Within DFT-r2SCAN, Mn2FeAuN (space group P4/mmm) is found to have a states at the Fermi level of 0.32 per eV per atom.
Na<sub>4</sub>FeSbO<sub>6</sub> (space group C2) was studied in r2SCAN+U, where its theoretical least direct gap equals 2.77 eV and its theoretical band gap with spin-orbit coupling equals 2.71 eV.
Mg<sub>3</sub>Rh<sub>2</sub>PtZn<sub>3</sub> (space group P-62m) was studied in DFT-r2SCAN, where its field gradient Vzz (Zn) equals -5.06 ×10²¹ V/m², its field gradient's asymmetry (Zn) equals 0.30, its quadrupole coupling size (Zn) equals 14.9 MHz and its highest NQR line (Zn) equals 4.40 MHz.
Within DFT-r2SCAN, CaNi<sub>8</sub>In<sub>3</sub> (space group R3m) is found to have a field gradient Vzz (Ca) of -0.46 ×10²¹ V/m², a field gradient's asymmetry (Ca) of 0.00, a quadrupole coupling size (Ca) of 0.450 MHz and a highest NQR line (Ca) of 0.096 MHz.